Calculated properties

| formula | space group | system | theory | remark | magnetization M [μ_B/atom] | observed |
|---|---|---|---|---|---|---|
| VNi2Si2 (vanadium nickel silicide) | I4/mmm, no. 139 | - | LDA (VWN) | - | 0.13 | - |
| L12 MnNi3 | Pm-3m | +1.6% biaxial strain in the (001) plane, other dimensions held | rSCAN | - | 1.39 | unstrained MnNi3 (Cu3Au(L1_2) type, ordered, Pm-3m): saturation moment per atom = 1.1 μB (extrapolated to 0 K, highest reported value) |
| intermetallic TbSc4 | Fmmm, no. 69 | - | DFT-PBEsol | - | 0.00 | - |
| intermetallic DyTi2Co2 | I4/mmm, no. 139 | +0.75% uniaxial strain along [100] | PBEsol+U+SOC | - | 1.03 | - |
| MnZn3N (manganese zinc nitride) | P4/mmm, no. 123 | - | DFT-PBEsol | - | 0.57 | - |
| Sr2Fe2OSe2F2 | I4/mmm, no. 139 | - | DFT-PBEsol | - | 0.85 | - |
| MgTi2Cu3 | P4/mmm | on the lattice of MgTi2Pd3 | DFT (LDA) | - | 0.00 | - |
| PbRuTeO6 | P312, no. 149 | -2% biaxial strain in the (0001) plane | SOGGA | - | 0.22 | - |
| Ba2MnZn2As2O2 | I4/mmm, no. 139 | +0.5% biaxial strain in the (001) plane | DFT-r2SCAN | - | 0.54 | - |
| intermetallic LaEr2Al | P4/mmm, no. 123 | - | DFT-PBEsol | - | 1.25 | - |
| MoFe2AlN (molybdenum iron aluminum nitride) | P4/mmm, no. 123 | - | DFT-HSE06 | doubtful | 0.83 | - |
| hexagonal Co3N | - | -2.25% biaxial strain in the (11-20) plane, other dimensions held | HISS | doubtful: the cell isn't fully relaxed | 1.50 | - |
| intermetallic V3Al | Pm-3n, no. 223 | - | rSCAN | - | 0.47 | - |
| VIn3O4Cl4 | Fmm2, no. 42 | - | r2SCAN+D3(BJ) | - | 0.17 | - |
| Fe3PdO | Pm-3m | - | HSE12 | - | 2.09 | - |
| LaMn2Al2C (lanthanum manganese aluminum carbide) | P4/mmm, no. 123 | - | DFT-r2SCAN | doubtful: the run may have ended in a false, metastable or unconverged electronic or spin state | 0.44 | - |
| intermetallic MnRh2Al3 | P4/mmm, no. 123 | +3% biaxial strain in the (110) plane, other dimensions held | MS1 | - | 0.37 | - |
| CrIn2SbO8 | Cmmm, no. 65 | - | r2SCAN-L | - | 0.08 | - |
| NiC2N2Se2 | C2/m, no. 12 | - | AM05+U+SOC | - | 0.28 | - |
| YMoO3 (yttrium molybdenum oxide) | Pnma, no. 62 | -1.2% uniaxial strain along [001] | DFT-r2SCAN | not the ground state | 0.60 | - |
| intermetallic Co2RhAl | P4/mmm, no. 123 | - | DFT-HSE06 | - | 1.00 | - |
| intermetallic Zr2Co2Ag | Immm, no. 71 | +1.5% biaxial strain in the (001) plane, other dimensions held | DFT-HSE06 | doubtful: it relaxed to a cell whose proportions differ from the given one's by over 8% | 0.28 | - |
| NaGaVO4 (sodium gallium vanadium oxide) | I-4, no. 82 | - | r2SCAN+D3(BJ) | - | 0.14 | - |
| GdYO2F2 | C2/m, no. 12 | - | r2SCANh | - | 1.17 | - |